{"formula": "reaction 1/2 [CoCl2]2(g) + 5/2 SiH4(g) → CoSi2(s) + 1/2 SiCl4(g) + 5 H2(g)", "xc": "RPBE//rev-vdW-DF2", "remark": "this method missed its lab check, putting depositions too far uphill", "electronic reaction energy [eV]": -3.03, "reaction free energy with each gas at 1 bar (200 °C) [eV]": -4.09, "reaction free energy with each gas at 1 bar (300 °C) [eV]": -4.28, "reaction free energy with each gas at 1 bar (400 °C) [eV]": -4.49}
{"formula": "the reaction MoF5(g) + 13/2 Si2Cl6(g) → MoSi2(s) + 39/4 SiCl4(g) + 5/4 SiF4(g)", "xc": "RPBE//rev-vdW-DF2", "remark": "this method missed its lab check, putting depositions too far uphill", "electronic reaction energy [eV]": -7.25, "reaction free energy with each gas at 1 bar (200 °C) [eV]": -8.81, "reaction free energy with each gas at 1 bar (300 °C) [eV]": -9.09, "reaction free energy with each gas at 1 bar (400 °C) [eV]": -9.35}
{"formula": "the reaction Co(CO)3(NO)(g) → Co(s) + 3 CO(g) + NO(g)", "xc": "RPBE//rev-vdW-DF2", "remark": "this method missed its lab check, putting depositions too far uphill", "electronic reaction energy [eV]": 3.52, "reaction free energy with each gas at 1 bar (200 °C) [eV]": 1.32, "reaction free energy with each gas at 1 bar (300 °C) [eV]": 0.90, "reaction free energy with each gas at 1 bar (400 °C) [eV]": 0.49}
{"formula": "reaction 2 MoCl4(g) + 8/3 NH3(g) → Mo2N(s) + 5/6 N2(g) + 8 HCl(g)", "xc": "RPBE//rev-vdW-DF2", "remark": "this method missed its lab check, putting depositions too far uphill", "electronic reaction energy [eV]": 3.09, "reaction free energy with each gas at 1 bar (200 °C) [eV]": 0.04, "reaction free energy with each gas at 1 bar (300 °C) [eV]": -0.43, "reaction free energy with each gas at 1 bar (400 °C) [eV]": -0.91}
{"formula": "reaction Cu(hfac)(vtms)(g) + 2 Al(CH3)3(g) → CuAl2(s) + vtms(g) + 11/16 CF2CCHCCF(g) + 63/16 CH3F(g) + 2 CO(g) + 13/8 CH4(g)", "case": "hfac: hexafluoroacetylacetonate, vtms: vinyltrimethylsilane, SiC5H12", "xc": "RPBE//rev-vdW-DF2", "remark": "this method missed its lab check, putting depositions too far uphill", "electronic reaction energy [eV]": 3.18, "reaction free energy with each gas at 1 bar (200 °C) [eV]": -1.22, "reaction free energy with each gas at 1 bar (300 °C) [eV]": -2.10, "reaction free energy with each gas at 1 bar (400 °C) [eV]": -2.96}
{"formula": "reaction 2 Ni(acac)2(g) + 7 Al(C2H5)3(g) → Ni2Al3(s) + 4 Al(C2H5)2(acac)(g) + 13 C2H4(g) + 13/2 H2(g)", "case": "acac: acetylacetonate", "xc": "r2SCAN+rVV10//rev-vdW-DF2", "remark": "this method missed its lab check, putting depositions too far uphill", "electronic reaction energy [eV]": 0.43, "reaction free energy with each gas at 1 bar (200 °C) [eV]": -9.82, "reaction free energy with each gas at 1 bar (300 °C) [eV]": -11.60, "reaction free energy with each gas at 1 bar (400 °C) [eV]": -13.36}
{"formula": "reaction Ni(iPr-amd)2(g) + AlI3(g) + 1/2 H2(g) → NiAl(s) + 2 CH3CH(CH3)NC(CH3)NC(CH3)CH3(g) + 3 HI(g)", "case": "iPr-amd: N,N'-diisopropylacetamidinate", "xc": "RPBE//rev-vdW-DF2", "remark": "this method missed its lab check, putting depositions too far uphill", "electronic reaction energy [eV]": 1.49, "reaction free energy with each gas at 1 bar (200 °C) [eV]": -0.92, "reaction free energy with each gas at 1 bar (300 °C) [eV]": -1.34, "reaction free energy with each gas at 1 bar (400 °C) [eV]": -1.76}
{"formula": "Ti(N(CH₃)₂)4(gas) + 2 SiH₂Cl₂(gas) → TiSi₂(solid) + 2 HN(CH₃)₂(gas) + 2 CH₃NCH₂(gas) + 4 HCl(gas)", "xc": "RPBE//rev-vdW-DF2", "remark": "this method missed its lab check, putting depositions too far uphill", "electronic reaction energy [eV]": 4.57, "reaction free energy with each gas at 1 bar (200 °C) [eV]": 1.15, "reaction free energy with each gas at 1 bar (300 °C) [eV]": 0.48, "reaction free energy with each gas at 1 bar (400 °C) [eV]": -0.19}
{"formula": "reaction NiCp(NO)(g) + 12/5 SiH2Cl2(g) → NiSi(s) + 4/5 CpH(g) + 7/5 SiCl2(g) + CO(g) + 2 HCl(g) + NH3(g)", "xc": "r2SCAN+rVV10//rev-vdW-DF2", "remark": "this method missed its lab check, putting depositions too far uphill", "electronic reaction energy [eV]": 1.05, "reaction free energy with each gas at 1 bar (200 °C) [eV]": -0.87, "reaction free energy with each gas at 1 bar (300 °C) [eV]": -1.28, "reaction free energy with each gas at 1 bar (400 °C) [eV]": -1.69}
{"formula": "reaction Ru(cymene)(chd)(g) + 21/2 CH3OH(g) → Ru(s) + 21/2 CO(g) + 16 CH4(g)", "case": "chd: 1,3-cyclohexadiene, cymene: p-cymene", "xc": "RPBE//rev-vdW-DF2", "remark": "this method missed its lab check, putting depositions too far uphill", "electronic reaction energy [eV]": -3.32, "reaction free energy with each gas at 1 bar (200 °C) [eV]": -15.09, "reaction free energy with each gas at 1 bar (300 °C) [eV]": -17.19, "reaction free energy with each gas at 1 bar (400 °C) [eV]": -19.27}
{"formula": "reaction 1/3 AlH3(N(CH3)3)(g) + 1/3 [CuI]3(g) → Cu(s) + 1/3 AlI3(g) + 1/3 N(CH3)3(g) + 1/2 H2(g)", "xc": "rev-vdW-DF2", "remark": "this method missed its lab check, putting depositions too far uphill", "electronic reaction energy [eV]": -0.79, "reaction free energy with each gas at 1 bar (200 °C) [eV]": -1.04, "reaction free energy with each gas at 1 bar (300 °C) [eV]": -1.09, "reaction free energy with each gas at 1 bar (400 °C) [eV]": -1.14}
{"formula": "overall deposition reaction MoOCl₄(g) + 2 HCOOH(g) → Mo(s) + 2 CO₂(g) + 1/2 O₂(g) + 4 HCl(g)", "xc": "r2SCAN+rVV10//rev-vdW-DF2", "remark": "this method missed its lab check, putting depositions too far uphill", "electronic reaction energy [eV]": 3.31, "reaction free energy with each gas at 1 bar (200 °C) [eV]": 0.81, "reaction free energy with each gas at 1 bar (300 °C) [eV]": 0.36, "reaction free energy with each gas at 1 bar (400 °C) [eV]": -0.08}
{"formula": "5 Ti(N(CH₃)₂)4 + 3 Si₂H₆ → Ti₅Si₃ + 20 CH₃NCH₂ + 13 H₂ + 3 SiH₄ (Ti₅Si₃ solid, all other species gaseous)", "xc": "optB88-vdW//rev-vdW-DF2", "remark": "this method missed its lab check, putting depositions too far uphill", "electronic reaction energy [eV]": 27.00, "reaction free energy with each gas at 1 bar (200 °C) [eV]": 5.29, "reaction free energy with each gas at 1 bar (300 °C) [eV]": 1.51, "reaction free energy with each gas at 1 bar (400 °C) [eV]": -2.30}
{"formula": "reaction Zr(CH3O)(MeCp)2(CH3)(g) + 2 SiH3CH3(g) → ZrSi2(s) + MeCpH(g) + cyclo[C(CH2)CHCHCHCH](g) + 3/2 C2H4(g) + HCHO(g) + 5 H2(g)", "case": "MeCpH: 1-methylcyclopentadiene", "xc": "r2SCAN+rVV10//rev-vdW-DF2", "remark": "this method missed its lab check, putting depositions too far uphill", "electronic reaction energy [eV]": 7.05, "reaction free energy with each gas at 1 bar (200 °C) [eV]": 2.42, "reaction free energy with each gas at 1 bar (300 °C) [eV]": 1.61, "reaction free energy with each gas at 1 bar (400 °C) [eV]": 0.79}
{"formula": "reaction 2/3 Rh(s) + Rh(hfac)(CO)2(g) → 5/3 RhF3(s) + 5 C(s) + 2 CO2(g) + HF(g)", "case": "hfac: hexafluoroacetylacetonate", "xc": "optB88-vdW//rev-vdW-DF2", "remark": "this method missed its lab check, putting depositions too far uphill", "electronic reaction energy [eV]": -2.96, "reaction free energy with each gas at 1 bar (200 °C) [eV]": -3.85, "reaction free energy with each gas at 1 bar (300 °C) [eV]": -4.02, "reaction free energy with each gas at 1 bar (400 °C) [eV]": -4.18}
{"formula": "reaction 2/3 ScSi(s) + SiH2Cl2(g) → 2/3 ScCl3(s) + 5/3 Si(s) + H2(g)", "xc": "r2SCAN+rVV10//rev-vdW-DF2", "remark": "not checked against measurements", "electronic reaction energy [eV]": -2.10, "reaction free energy with each gas at 1 bar (200 °C) [eV]": -1.84, "reaction free energy with each gas at 1 bar (300 °C) [eV]": -1.78, "reaction free energy with each gas at 1 bar (400 °C) [eV]": -1.73}